DFT results

1. AuCsCl2 (P6_3/mmc, no. 194): r²SCAN+rVV10 E_hull 167 meV atom⁻¹, cohesive energy (E_coh) 3.05 eV atom⁻¹, ρ_calc 3.52 g/cm³, spin-orbit-corrected formation energy per atom -1.227 eV atom⁻¹